Calculated properties

DFT (LDA) run on Bi5S8 (space group F-43m), neutral Bi vacancy (6-fold site), 26-atom cell finished: density of states within about 0.4 eV of the Fermi level = 0.585 states/eV per atom
DFT-PBEsol run on (10-10)-oriented hexagonal TiPdIn surface (space group P-62m), 17.6 Å thick film finished: mean distance to the nearest neighbour = 2.723 Å, distance between the film's outermost nuclei = 16.34 Å, shortest distance between two atoms = 2.665 Å
rVV10 run on SnGeO3 (space group R-3), sheet, 1 layer finished: hole mass (harmonic mean over directions) = 1.286 m_e
hybrid DFT (HSE06) run on tetragonal Ag8Al (space group I4/mmm) finished: density of states within about 0.4 eV of the Fermi level = 0.240 states/eV per atom
DFT (r2SCAN) run on Nb2PtGa3 (space group P63/mmc), neutral Nb vacancy, 36-atom cell finished: mean outward shift of the defect site's first shell of neighbours = 0.002 Å, largest shift of a host atom = 0.056 Å
DFT (LDA) run on (11-20)-oriented rhombohedral CaMgAu2 surface (space group R-3m), 11.6 Å thick film finished: calculated band gap = 0.0 eV
r2SCAN+rVV10 run on InGaAlP3 (space group Pm), Pb substituting for Ga (site 1 of 2), 1 in 4 finished: substitution energy = 2.1 eV
DFT (LDA) run on trigonal Ir2HgO6 (space group P-31m) finished: density of states within about 0.4 eV of the Fermi level = 0.745 states/eV per atom, largest spin moment on one atom = 0.000 μB